rhombohedral Cu4MgP2 (R-3m) | HSE06 (remark: doubtful: it includes the strain energy of another functional's geometry) | formation energy -0.24 eV/atom
monoclinic WMoO5 (C2/c) | r2SCAN | mean distance from the Mo site to its 5 nearest neighbours 1.929 Å
RuIr2Co2 (P-3m1), spins 120° spiral | vdW-DF2 | largest spin moment on one atom 1.231 μB | energy relative to the parallel start 198.9 meV per Co atom
cubic PbPdMgLi (F-43m) | MACE-MPA-0 (machine-learned potential) | volume 18.3 Å³/atom
rhombohedral La4Ba3O9 (R3) | LC-ωPBE | theoretical band gap 9.60 eV
orthorhombic NbKS3 (Amm2) | PBEsol | lattice constant a 4.632 Å | lattice constant b 6.900 Å | lattice constant c 7.172 Å | density 3.306 g/cm³ | mean distance to the nearest neighbour 2.475 Å | longest distance from Nb to its first shell of neighbours 2.426 Å
La3CuPbS7 (P63) | PBEsol | mean electron effective mass 0.65 m_e
monoclinic C2H12N12O4 (C2/c), P = 2 GPa | r²SCAN+D3(BJ) (remark: doubtful: two programs disagree under rVV10) | mean electron effective mass 7.25 m_e